Simulation summary

ZrCl4 (space group P2/c) by HSE06 → calculated smallest direct gap 4.81 eV, calculated E_gap with SO coupling 4.77 eV
BaDy2CoO5 (space group Immm) by HSE06 (remark: 4f levels left out) → calculated smallest direct gap 3.18 eV